Crystal, Symmetry, Method, Remark, Mixing energy relative to Ca₂HfZrSb₄ and Ca₂HfZrP₄ in the P2/m structure [meV per atom]
Ca₂HfZrSbP₃, Pm, LAK, doubtful: it includes the strain energy of another functional's geometry, 54.64
Ca₂HfZrSb₂P₂, P2/m, LAK, doubtful: it includes the strain energy of another functional's geometry, 131.9